When 6-atom Pd cluster on the clean buckled-dimer Si(100)-p(2×2) surface (unreacted with the surface) is calculated with rev-vdW-DF2 (remark: the same calculation in r2SCAN+rVV10 missed its lab check; an atom lies within the surface; a larger cell may hold a lower, longer shape; rests on an intact structure that is metastable against reacting with the surface; the flat form isn't level), the total energy difference, heaped or upright configuration minus flat-lying configuration is 0.43 eV.
When a 3-atom Ag cluster on W(110), with half a layer of O in threefold hollows (2×1) (unreacted with the surface) is calculated with RPBE (remark: the same calculation in r2SCAN+rVV10 missed its lab check), the total energy difference, heaped or upright configuration minus flat-lying configuration is 0.27 eV.